Computed values

PBEsol gives a (010) film of V$_{2}$Ti$_{3}$C$_{5}$ (about 8 Å thick, with Ta for the outermost Ti) a mean NN distance of 2.030 angstrom, a geometric thickness (center to center of the outermost atoms) of 6.577 angstrom and a nearest-neighbor distance between a substituted site and the rest of the film of 2.026 angstrom.

r²SCAN gives the (010) surface of Sc2FeSi2 in C2/m (5.9 Å film) a mean NN distance of 2.495 angstrom, a distance between the top and bottom atomic planes of the slab of 4.213 angstrom and a smallest interatomic separation of 2.305 angstrom.

HSE06 gives the orthorhombic YBaNO(1 0 0) surface in Pca2$_{1}$ (3.6 Å film) a mean NN distance of 2.247 angstrom, a distance between the top and bottom atomic planes of the slab of 1.617 angstrom and a smallest interatomic separation of 2.152 angstrom.

HSE06 predicts that the tetragonal Ga$_{2}$SiSe(1 1 0) surface in I-42d (8.0 Å film) has a mean NN distance of 2.417 angstrom, a distance between the top and bottom atomic planes of the slab of 6.945 angstrom and a smallest interatomic separation of 2.371 angstrom.

r²SCAN gives the (001) surface of Ta4In in I4/m (5.2 Å film) a mean NN distance of 2.774 angstrom, a distance between the top and bottom atomic planes of the slab of 4.066 angstrom and a smallest interatomic separation of 2.696 angstrom.

r²SCAN gives the tetragonal Au$_{8}$Pd(1 1 0) surface in I4/mmm (12.2 Å film) a mean NN distance of 2.854 angstrom, a distance between the top and bottom atomic planes of the slab of 10.14 angstrom and a smallest interatomic separation of 2.844 angstrom.

PBEsol gives the tetragonal Co$_{2}$CsP$_{2}$(1 0 1) surface in I4/mmm (14.1 Å film) a mean NN distance of 2.404 angstrom, a distance between the top and bottom atomic planes of the slab of 13.03 angstrom and a smallest interatomic separation of 2.094 angstrom.

r²SCAN gives the tetragonal ZnSr$_{4}$(1 0 1) surface in I4/m (3.7 Å film) a mean NN distance of 3.156 angstrom, a distance between the top and bottom atomic planes of the slab of 3.009 angstrom and a smallest interatomic separation of 3.090 angstrom.

r²SCAN predicts that the (100) surface of V3W2Mo3 in Immm (6.1 Å film) has a mean NN distance of 2.471 angstrom, a distance between the top and bottom atomic planes of the slab of 5.069 angstrom and a smallest interatomic separation of 2.365 angstrom.

r²SCAN gives the (010) surface of Ni5Si2 in Cccm (11.0 Å film) a mean NN distance of 2.243 angstrom, a distance between the top and bottom atomic planes of the slab of 10.28 angstrom and a smallest interatomic separation of 2.204 angstrom.

HSE06 predicts that the hexagonal LuRbO$_{2}$(11-20) surface in P6$_{3}$/mmc (5.1 Å film) has a mean NN distance of 2.273 angstrom, a distance between the top and bottom atomic planes of the slab of 4.886 angstrom and a smallest interatomic separation of 2.110 angstrom.

r²SCAN gives the tetragonal ZnSr$_{2}$Ba(1 1 0) surface in P4/mmm (11.2 Å film) a mean NN distance of 3.496 angstrom, a distance between the top and bottom atomic planes of the slab of 9.349 angstrom and a smallest interatomic separation of 3.224 angstrom.

r²SCAN predicts that the (110) surface of Ru4Ir4Ni in I4/mmm (11.3 Å film) has a mean NN distance of 2.596 angstrom, a distance between the top and bottom atomic planes of the slab of 9.345 angstrom and a smallest interatomic separation of 2.583 angstrom.

r²SCAN gives the monoclinic AlLa$_{2}$Si(1 0 0) surface in P2$_{1}$/m (17.5 Å film) a mean NN distance of 2.882 angstrom, a distance between the top and bottom atomic planes of the slab of 15.71 angstrom and a smallest interatomic separation of 2.569 angstrom.

HSE06 predicts that the (001) surface of K2TeSe3 in P21/c (18.8 Å film) has a mean NN distance of 2.765 angstrom, a distance between the top and bottom atomic planes of the slab of 17.95 angstrom and a smallest interatomic separation of 2.459 angstrom.

PBEsol predicts that the tetragonal Mn$_{2}$La$_{2}$O$_{3}$Se$_{2}$(1 0 0) surface in I4/mmm (8.1 Å film) (remark: not the ground state) has a mean NN distance of 2.228 angstrom, a distance between the top and bottom atomic planes of the slab of 6.321 angstrom and a smallest interatomic separation of 1.835 angstrom.

r²SCAN gives the tetragonal Sc$_{2}$KRbAs$_{2}$O(1 0 0) surface in I4mm (10.8 Å film) a mean NN distance of 2.628 angstrom, a distance between the top and bottom atomic planes of the slab of 9.135 angstrom and a smallest interatomic separation of 2.128 angstrom.

r²SCAN gives the cubic Ir$_{3}$Nb(3 1 1) surface in Pm-3m (5.9 Å film) a mean NN distance of 2.629 angstrom, a distance between the top and bottom atomic planes of the slab of 4.454 angstrom and a smallest interatomic separation of 2.600 angstrom.

r²SCAN predicts that the tetragonal AlRh$_{2}$Ta(1 1 0) surface in P4/mmm (6.1 Å film) has a mean NN distance of 2.593 angstrom, a distance between the top and bottom atomic planes of the slab of 4.351 angstrom and a smallest interatomic separation of 2.542 angstrom.

r²SCAN gives the hexagonal PbZr$_{2}$C(11-20) surface in P6$_{3}$/mmc (6.7 Å film) a mean NN distance of 2.417 angstrom, a distance between the top and bottom atomic planes of the slab of 5.027 angstrom and a smallest interatomic separation of 2.155 angstrom.

PBEsol gives the tetragonal Ni$_{4}$Pt$_{5}$Co(1 1 0) surface in P4/mmm (5.7 Å film) a mean NN distance of 2.562 angstrom, a distance between the top and bottom atomic planes of the slab of 3.723 angstrom and a smallest interatomic separation of 2.537 angstrom.

r²SCAN gives the (100) surface of Cu5GaAl2 in I4/mmm (4.2 Å film) a mean NN distance of 2.506 angstrom, a distance between the top and bottom atomic planes of the slab of 2.239 angstrom and a smallest interatomic separation of 2.495 angstrom.

r²SCAN gives the tetragonal RuMoV(1 0 0) surface in P4/nmm (4.5 Å film) (remark: doubtful) a mean NN distance of 2.476 angstrom, a distance between the top and bottom atomic planes of the slab of 2.906 angstrom and a smallest interatomic separation of 2.393 angstrom.

r²SCAN gives the (010) surface of SrCuCo2F8 in Cmmm (10.8 Å film) a mean NN distance of 2.033 angstrom, a distance between the top and bottom atomic planes of the slab of 9.740 angstrom and a smallest interatomic separation of 1.955 angstrom.